Calculated properties

| Compound | Method | Density of states within about 0.2 eV of the Fermi energy [states/eV per atom] | avg. Fermi velocity vF [10⁵ m/s] |
|---|---|---|---|
| 1T-TiSe2 | PBE+D3(BJ) | 0.316 | 4.185 |